According to GGA-PBEsol, the (100) TaMoGe2Si2 surface (C2/m, No. 12) (t_film = 12.2 Å) has a work function of 4.23 eV.
At the GGA-PBE level, a neutral niobium vacancy (VNb) in ZrNb2TaSi8 (C222, No. 21) (36 atoms/cell) shows a mean outward shift of the defect site's first shell of neighbours of -0.039 Å and a largest shift of a host atom of 0.195 Å.
At the RPBE level, TiSiO4 (P321) shows a volume of 19.5 Å³ per atom.
According to PET-OMat-S+D3(BJ) (machine-learned potential), epsilon-InSe (P-6m2) has a volume of 29.3 Å³ per atom.